Task: estimate the PBEsol ΔSCF on r2SCAN+rVV10 geometries result for a C atom (in C3H7Cl2Si; bonded to 2 H, C and Si) of reacted Si(nPr)Cl3 (split into C3H7Cl2Si (on Hf and O) and Cl (on Hf)) on surface-hydroxylated m-HfO2(-111) (2.3 OH_t and 2.3 OH_br per nm²) (coverage 0.76 per nm²) (remark: not checked against measurements; other products may be lower).
Answer: core-level C 1s binding-energy shift (relative to C bonded to 2 H, C and Si in gaseous Si(nPr)Cl3) -1.33 eV